Calculated properties

compound & symmetry & method & remark & net moment [μB per atom] \\
\hline
trigonal Al₂GaNi₂ & P3̄m1, no. 164 & DFT (PBEsol) & - & 0.00 \\
rhombohedral Mg₄TeSe₂S & R3̄m, no. 166 & r2SCAN+rVV10 & - & 0.00 \\
BeSiP2 & I-42d & r2SCAN meta-GGA & - & 0.00 \\
MgZrN2 & P3m1 & r2SCAN meta-GGA & - & 0.00 \\
hexagonal Pr₄N₃Br & P6₃/mmc, no. 194 & r2SCAN meta-GGA & 4f moments left out & 0.00 \\
tetragonal UCuBa₂O₆ & I4/m, no. 87 & HSE06 hybrid DFT & the magnetic order is undecided & 0.00 \\
zincospiroffite (Zn₂Te₃O₈) & - & r2SCANh & - & 0.00 \\
SrCu2GeS4 & I-42m & r2SCAN+rVV10 & - & 0.00 \\
triclinic TiZrCa₂Ge₂O₁₀ & P1̄, no. 2 & r2SCAN meta-GGA & - & 0.00 \\
orthorhombic Al₉Rh₃Nd₂ & Cmcm, no. 63 & r2SCAN meta-GGA & 4f moments left out & 0.00 \\
tetragonal Co₇Fe₃ & P4/mmm, no. 123 & r2SCAN meta-GGA & - & 2.18 \\
orthorhombic W₃ZnK₄O₁₂ & P2₁2₁2₁, no. 19 & HSE06 hybrid DFT & - & 0.00 \\